DFT results

hafnium tungsten carbide Hf2W2C3 in C2/m, No. 12 by MACE-MPA-0 (machine-learned potential) -> volume per atom 12.9 Å³ per atom
Ca2CrO3I in P4/nmm, No. 129 by r2SCAN+rVV10 -> lowest zone-center optical phonon frequency (negative if imaginary) 14.22 1/cm
intermetallic LaHf in Pm-3m, No. 221 by r2SCAN meta-GGA -> ΔHf 0.42 eV/atom
CdZn5SSe5 in P3m1, No. 156 by r2SCAN meta-GGA -> volume per atom 23.2 Å³ per atom
strontium aluminum niobate (Sr2AlNbO6) in Fm-3m, No. 225, +2.25% (111) biaxial strain, out-of-plane dimension fixed by HSE06 hybrid DFT (remark: doubtful: the result may have an error that comes from the set-up or the analysis) -> average electron effective mass 0.93 m_e
intermetallic FeCo2Ni5 in Cmmm, No. 65 by HISS -> computed band gap Eg 0.00 eV
Na2ThSb2 in P-3m1 by r2SCAN meta-GGA -> G_Hill 22.01 GPa, E_VRH 55.28 GPa, elastic stiffness c11 73.42 GPa, elastic stiffness c12 24.14 GPa, elastic stiffness c13 23.97 GPa
scheelite-type BaWO4 in I41/a by HSE06 hybrid DFT -> computed band gap Eg 6.35 eV